## Si (elemental silicon), Ti_Si defect, charge -1, spin 1/2, about D2d symmetry, nucleus: Si with 4 Si at 2.34 to 2.36 Å, 5.98 Å from the atom with the most spin, mean of 8 alike
DD-PBE0 on HSE06 geometries results
remark: sensitive to the k-mesh
site spin magnetisation (Voronoi-cell integration): 0.004 electrons